| formula | space group | theory | volume [Å³ per atom] |
|---|---|---|---|
| tetragonal Sr₄CaO₅ | I4/m, #87 | r²SCAN | 16 |
| Ti3Ta4W3B8C4N2 | P-6m2 | r²SCAN | 10 |